DFT results

Crystal  Space group  Case  Theory  Remark  Common logarithm of the vacancy content per matrix atom that puts half of the Ar in Ar–vacancy complexes at 100 °C  Common logarithm of the vacancy content per matrix atom that puts half of the Ar in Ar–vacancy complexes at 400 °C  Common logarithm of the vacancy content per matrix atom that puts half of the Ar in Ar–vacancy complexes at 800 °C
Ti2AlC  P63/mmc  Ar trapped at a vacancy of Ti  r2SCAN  not checked against measurements; the lone vacancy reconstructs, with one Al atom moved from its own site to a site of Ti  -52.7  -29.7  -19.0
Mo3Al  Pm-3n  Ar trapped at a vacancy of Mo  PBEsol on rescaled r2SCAN geometries  not checked against measurements  -89.5  -50.1  -31.9
cobalt aluminide  Pm-3m  V_Al–Ar complex  RPBE on rescaled r2SCAN geometries  not checked against measurements; run without spin, though r2SCAN would give the crystal moments; the small cell strains the interstitial, raising its energy  -86.8  -48.1  -30.2
tantalum monocarbide  Fm-3m  V_C–Ar complex  r2SCAN+rVV10 on rescaled r2SCAN geometries  not checked against measurements; the small cell strains the interstitial, raising its energy  -67.7  -37.2  -23.0